DFT results

Crystal & Space group & Theory & Result \\
\hline
Sc$_4$BiSb$_2$Te & #10 & r2SCAN+rVV10 & Fermi-level DOS projected onto Sc 3d orbitals (per eV per Sc atom) 0.50; Fermi-level DOS projected onto Bi 6s orbitals (per eV per Bi atom) 0.002; Fermi-level DOS projected onto Bi 6p orbitals (per eV per Bi atom) 0.072; Fermi-level DOS projected onto Sb 5s orbitals (per eV per Sb atom) 0.002; Fermi-level DOS projected onto Sb 5p orbitals (per eV per Sb atom) 0.057; Fermi-level DOS projected onto Te 5s orbitals (per eV per Te atom) 0.002 \\
LaTaVGe$_2$ & #119 & DFT (r2SCAN) & Fermi-level DOS projected onto La 5d orbitals (per eV per La atom) 0.43; Fermi-level DOS projected onto La 4f orbitals (per eV per La atom) 0.055; Fermi-level DOS projected onto Ta 5d orbitals (per eV per Ta atom) 0.78; Fermi-level DOS projected onto V 3d orbitals (per eV per V atom) 0.79; Fermi-level DOS projected onto Ge 4s orbitals (per eV per Ge atom) 0.004; Fermi-level DOS projected onto Ge 4p orbitals (per eV per Ge atom) 0.091 \\
NbNi$_3$P$_2$ & #6 & DFT (r2SCAN) & Fermi-level DOS projected onto Nb 4d orbitals (per eV per Nb atom) 0.60; Fermi-level DOS projected onto Ni 3d orbitals (per eV per Ni atom) 0.33; Fermi-level DOS projected onto P 3p orbitals (per eV per P atom) 0.14 \\
GdCu$_6$ & #62 & DFT (r2SCAN) & Fermi-level DOS projected onto Gd 5d orbitals (per eV per Gd atom) 0.79; Fermi-level DOS projected onto Gd 4f orbitals (per eV per Gd atom) 0.045; Fermi-level DOS projected onto Cu 3d orbitals (per eV per Cu atom) 0.094 \\